Calculated properties

We ran DFT (PBEsol) on the (100) surface of LaCu2Si2 (I4/mmm) (8.2 Å film) and found that its workfunction is 3.92 eV.

We ran DFT (PBE) on MoN3W2 (R32, no. 155) and found that its electronic density of states near the Fermi level (within about 0.4 eV) is 0.536 states/eV per atom.

When the (010) surface of GaAlO3 (Cc) (11.2 Å film) is calculated with r2SCAN meta-GGA, the ionization potential is 7.39 eV.

We ran HSEsol on Au3NbSe4 (P-43m, no. 215) and found that its calculated E_gap is 1.20 eV.

We ran PET-MAD-S 1.6+D3(BJ) (machine-learned potential) on ordered Sc0.5In0.5N (Cm, no. 8) and found that its cell volume per atom is 11.8 Å^3/atom.

We ran DFT-LDA on a free-standing 2D crystal of ordered W0.25Mo0.75O3 (Cm, no. 8) (2 layers) and found that its cleavage energy Ecl is 0.41 J m⁻².

When the (11-20) surface of TiNbCN (R3m) (4.6 Å film) is calculated with DFT (PBE), the workfunction is 3.79 eV.

When the ordered In0.5Al0.5Sb(11-20) surface (R3m, no. 160) (6.8 Å film) is calculated with PBE0@PBE, the electron affinity is 4.12 eV.

We ran r2SCAN meta-GGA on an As-for-S substitution (As_{S}) in a sheet of WS2 (tungsten disulphide) (7.14% As) (remark: doubtful) and found that its net magnetic moment of the simulation cell (spin only) is 0.333 μB and its maximum local spin moment is 0.034 μB.

We ran DFT (PBE) on the Pt2Si3(0001) surface (P63/mmc, no. 194) (18.1 Å film) and found that its mean nearest-neighbour distance is 2.459 Å, its extent of the slab's atomic coordinates along the surface normal is 16.16 Å and its min. internuclear distance is 2.367 Å.

When the MoSi6W2(100) surface (C2/m, no. 12) (17.8 Å film) is calculated with DFT (PBE), the γ_surf is 2.38 J m⁻².

When the (11-20) surface of HgZnSSe (P3m1) (8.1 Å film) is calculated with DFT (PBEsol), the mean nearest-neighbour distance is 2.389 Å, the extent of the slab's atomic coordinates along the surface normal is 7.183 Å and the min. internuclear distance is 2.255 Å.